r²SCAN predicts that an O atom (bonded to 1 In, 1 Ga and 2 Zn; 3.12 Å from the defect) at an O vacancy holding one H (charge -1; as H on metal; the missing O was bonded to 1 In, 1 Ga and 2 Zn; nearest metals Zn at 1.3 Å, Ga at 1.9 Å, Zn at 1.9 Å, In at 2.6 Å and Ga at 3.2 Å) in a-InGaZnO4 obtained at a quenching rate of 3 K ps⁻¹ (remark: not checked against measurements; a learned potential made the glass; it may ionize in a larger cell; metals trap two of the electrons, and in HSE06 such forms are almost never as stable as charge +1; without the cell's charged background, about 0.2 eV higher per unit of positive charge; with the core hole its sign may differ) has an O 1s XPS binding energy shift (initial-state approximation) referenced to the mean of all O sites in the defect-free film of 0.21 eV and a defect-induced initial-state shift in the O 1s binding energy of the same atom of 0.24 eV.

r²SCAN predicts that an O atom (bonded to 1 Ga and 3 Zn; 3.72 Å from the defect) at an O vacancy holding one H (charge -1; as H on metal; the missing O was bonded to 1 Ga and 3 Zn; nearest metals Zn at 1.7 Å, Ga at 1.9 Å, Zn at 1.9 Å, Zn at 2.0 Å and Zn at 3.5 Å) in amorphous Ga-Zn mixed oxide with a molar Ga-to-Zn ratio of 1:2 (remark: not checked against measurements; a learned potential made the glass; it may ionize in a larger cell; metals trap two of the electrons, and in HSE06 such forms are almost never as stable as charge +1; without the cell's charged background, about 0.2 eV higher per unit of positive charge; with the core hole its sign may differ) has an O 1s XPS binding energy shift (initial-state approximation) referenced to the mean of all O sites in the defect-free film of 0.22 eV and a defect-induced initial-state shift in the O 1s binding energy of the same atom of -0.06 eV.

r²SCAN gives an O atom (neighbours Ga at 1.90 Å (which has 5 O), In at 2.12 Å (5 O), In at 2.18 Å (6 O)) in amorphous In-Ga mixed oxide with a molar In-to-Ga ratio of 3:1 (defect-free, melt-quenched sample 8) (remark: not checked against measurements; a learned potential made the glass) an O 1s XPS binding energy shift (initial-state approximation) referenced to the mean of all O sites in the defect-free film of -0.17 eV.

r²SCAN gives an O atom (bonded to 3 In and 1 Zn; to 2 In and 2 Zn without the defect; 3.13 Å from the defect) at an O vacancy holding one H (charge +1; as H on metal; the missing O was bonded to 3 In and 1 Zn; nearest metals In at 2.0 Å, In at 2.3 Å, Zn at 2.6 Å, In at 2.7 Å and In at 3.6 Å) in amorphous In-Zn oxide (In:Zn = 1:3) (remark: not checked against measurements; a learned potential made the glass; without the cell's charged background, about 0.2 eV higher per unit of positive charge; with the core hole its sign may differ) an O 1s XPS binding energy shift (initial-state approximation) referenced to the mean of all O sites in the defect-free film of -0.02 eV and a defect-induced initial-state shift in the O 1s binding energy of the same atom of 0.02 eV.

r²SCAN predicts that an O atom (bonded to 1 In, 1 Ga and 2 Zn; to 1 Ga and 2 Zn without the defect; 3.30 Å from the defect) at an O vacancy holding one H (charge +1; as H on metal; the missing O was bonded to 1 In, 1 Ga and 1 Zn; nearest metals Ga at 1.7 Å, In at 2.0 Å, Zn at 3.2 Å, Ga at 3.2 Å and In at 3.7 Å) in a-InGaZnO (In:Ga:Zn = 3:2:1) (remark: not checked against measurements; a learned potential made the glass; includes a lasting rearrangement of the glass; without the cell's charged background, about 0.2 eV higher per unit of positive charge; with the core hole its sign may differ) has an O 1s XPS binding energy shift (initial-state approximation) referenced to the mean of all O sites in the defect-free film of 0.25 eV and a defect-induced initial-state shift in the O 1s binding energy of the same atom of 0.54 eV.

r²SCAN predicts that an O atom (bonded to 4 In; 2.61 Å from the defect) at interstitial H (charge +1; as a hydroxyl; nearest metals In at 2.5 Å, In at 2.6 Å, In at 2.7 Å, In at 2.8 Å and In at 3.0 Å) in In2O3 in the amorphous state (remark: not checked against measurements; a learned potential made the glass; without the cell's charged background, about 0.2 eV higher per unit of positive charge; with the core hole its sign may differ) has an O 1s XPS binding energy shift (initial-state approximation) referenced to the mean of all O sites in the defect-free film of 0.06 eV and a defect-induced initial-state shift in the O 1s binding energy of the same atom of 0.11 eV.

r²SCAN predicts that an O atom (bonded to 2 In, 1 Ga and 1 Zn; 2.70 Å from the defect) at interstitial H (charge -1; as H on metal; nearest metals Ga at 1.6 Å, In at 2.9 Å, In at 3.1 Å, Zn at 3.2 Å and In at 3.3 Å) in a-InGaZnO (In:Ga:Zn = 10:1:1) (remark: not checked against measurements; a learned potential made the glass; the structure isn't a minimum in HSE06; usually not the lowest form at this charge; without the cell's charged background, about 0.2 eV higher per unit of positive charge; with the core hole its sign may differ) has an O 1s XPS binding energy shift (initial-state approximation) referenced to the mean of all O sites in the defect-free film of 0.50 eV and a defect-induced initial-state shift in the O 1s binding energy of the same atom of -0.48 eV.

r²SCAN predicts that an O atom (neighbours Ga at 1.92 Å (which has 4 O), Ga at 1.94 Å (4 O), Zn at 2.01 Å (3 O), Zn at 2.07 Å (4 O); 3.51 Å from the defect) at an O vacancy holding one H (charge +1; as H on metal; the missing O was bonded to 1 Ga and 3 Zn; nearest metals Zn at 1.9 Å, Zn at 1.9 Å, Ga at 2.4 Å, Zn at 3.0 Å and Ga at 3.4 Å) in amorphous In-Ga-Zn oxide (In:Ga:Zn = 1:3:2) (remark: not checked against measurements; a learned potential made the glass; without the cell's charged background, about 0.2 eV higher per unit of positive charge; with the core hole its sign may differ) has an O 1s XPS binding energy shift (initial-state approximation) referenced to the mean of all O sites in the defect-free film of 0.93 eV and a defect-induced initial-state shift in the O 1s binding energy of the same atom of 0.89 eV.

r²SCAN gives an O atom (bonded to 3 In and 1 Ga; 3.34 Å from the defect) at interstitial H (charge -1; as a hydroxyl; nearest metals In at 2.6 Å, In at 2.7 Å, In at 2.7 Å, In at 3.0 Å and In at 3.1 Å) in amorphous In-Ga-Zn oxide (In:Ga:Zn = 4:1:1) (remark: not checked against measurements; a learned potential made the glass; it may ionize in a larger cell; metals trap two of the electrons, and in HSE06 such forms are almost never as stable as charge +1; without the cell's charged background, about 0.2 eV higher per unit of positive charge; with the core hole its sign may differ) an O 1s XPS binding energy shift (initial-state approximation) referenced to the mean of all O sites in the defect-free film of -0.07 eV and a defect-induced initial-state shift in the O 1s binding energy of the same atom of 0.04 eV.

r²SCAN gives an O atom (bonded to 2 In and 2 Zn; 3.00 Å from the defect) at an O vacancy (charge 0; the missing O was bonded to 2 In and 2 Zn; nearest metals In at 1.5 Å, Zn at 1.9 Å, Zn at 2.4 Å, In at 2.5 Å and Zn at 2.9 Å) in amorphous In-Zn mixed oxide with a molar In-to-Zn ratio of 1:2 (remark: not checked against measurements; a learned potential made the glass; includes a lasting rearrangement of the glass; with the core hole its sign may differ) an O 1s XPS binding energy shift (initial-state approximation) referenced to the mean of all O sites in the defect-free film of 0.00 eV and a defect-induced initial-state shift in the O 1s binding energy of the same atom of 0.14 eV.

r²SCAN predicts that an O atom (bonded to 3 In and 1 Zn; 2.82 Å from the defect) at interstitial H (charge -1; as H on metal; nearest metals In at 1.8 Å, Zn at 2.4 Å, Zn at 2.5 Å, In at 2.8 Å and Zn at 3.0 Å) in a-InGaZnO (In:Ga:Zn = 2:1:3) (remark: not checked against measurements; a learned potential made the glass; usually not the lowest form at this charge; without the cell's charged background, about 0.2 eV higher per unit of positive charge; with the core hole its sign may differ) has an O 1s XPS binding energy shift (initial-state approximation) referenced to the mean of all O sites in the defect-free film of -0.14 eV and a defect-induced initial-state shift in the O 1s binding energy of the same atom of -0.34 eV.

r²SCAN predicts that an O atom (bonded to 1 In and 2 Ga; to 1 In and 3 Ga without the defect; 2.90 Å from the defect) at an O vacancy (charge +2; the missing O was bonded to 2 In and 1 Ga; nearest metals In at 2.1 Å, In at 2.4 Å, Ga at 2.8 Å, Ga at 3.1 Å and Zn at 3.3 Å) in a-InGaZnO (In:Ga:Zn = 2:3:1) (remark: not checked against measurements; a learned potential made the glass; includes a lasting rearrangement of the glass; without the cell's charged background, about 0.2 eV higher per unit of positive charge; with the core hole its sign may differ) has an O 1s XPS binding energy shift (initial-state approximation) referenced to the mean of all O sites in the defect-free film of 0.17 eV and a defect-induced initial-state shift in the O 1s binding energy of the same atom of -0.13 eV.

r²SCAN predicts that an O atom (bonded to 2 In, 1 Ga and 1 Zn; 2.73 Å from the defect) at an O vacancy (charge 0; the missing O was bonded to 1 In and 2 Ga; nearest metals Ga at 1.5 Å, Ga at 1.6 Å, In at 2.3 Å, Zn at 2.9 Å and Zn at 2.9 Å) in a-InGaZnO (In:Ga:Zn = 1:2:1) (remark: not checked against measurements; a learned potential made the glass; with the core hole its sign may differ) has an O 1s XPS binding energy shift (initial-state approximation) referenced to the mean of all O sites in the defect-free film of -0.15 eV and a defect-induced initial-state shift in the O 1s binding energy of the same atom of 0.09 eV.

r²SCAN gives an O atom (bonded to 1 In and 2 Ga; 3.00 Å from the defect) at an O vacancy (charge +2; the missing O was bonded to 1 In, 2 Ga and 1 Zn; nearest metals In at 1.9 Å, Ga at 2.2 Å, Zn at 2.2 Å, Ga at 2.3 Å and Zn at 2.9 Å) in a-InGaZnO (In:Ga:Zn = 2:1:1) (remark: not checked against measurements; a learned potential made the glass; without the cell's charged background, about 0.2 eV higher per unit of positive charge; with the core hole its sign may differ) an O 1s XPS binding energy shift (initial-state approximation) referenced to the mean of all O sites in the defect-free film of 0.35 eV and a defect-induced initial-state shift in the O 1s binding energy of the same atom of 0.11 eV.

r²SCAN gives an O atom (bonded to 3 Ga; 3.41 Å from the defect) at interstitial H (charge -1; as a hydroxyl; nearest metals Ga at 2.5 Å, Ga at 2.6 Å, Ga at 3.1 Å, Ga at 3.1 Å and Ga at 3.2 Å) in Ga2O3 in the amorphous state (remark: not checked against measurements; a learned potential made the glass; metals trap two of the electrons; includes a lasting rearrangement of the glass; without the cell's charged background, about 0.2 eV higher per unit of positive charge; with the core hole its sign may differ) an O 1s XPS binding energy shift (initial-state approximation) referenced to the mean of all O sites in the defect-free film of 0.09 eV and a defect-induced initial-state shift in the O 1s binding energy of the same atom of -0.28 eV.

r²SCAN gives an O atom (neighbours Ga at 1.87 Å (which has 4 O), Ga at 1.89 Å (4 O), Ga at 2.03 Å (5 O), Zn at 2.49 Å (5 O)) in amorphous Ga-Zn mixed oxide with a molar Ga-to-Zn ratio of 5:1 (defect-free, melt-quenched sample 8) (remark: not checked against measurements; a learned potential made the glass) an O 1s XPS binding energy shift (initial-state approximation) referenced to the mean of all O sites in the defect-free film of 0.08 eV.